First-principles data

InAs(110)/SiB3(010) stack; r2SCAN+rVV10 with HSE06 band edges; band offset VBM(InAs) − VBM(SiB3): 0.47 eV; band offset CBM(InAs) − CBM(SiB3): -1.42 eV
film of Mo3Al2C(110) on 1T'-MoTe2(001); r2SCAN+rVV10; ideal work of separation: 1.18 J m⁻²; shortest film–substrate distance: 2.57 Å; CPD: -0.50 eV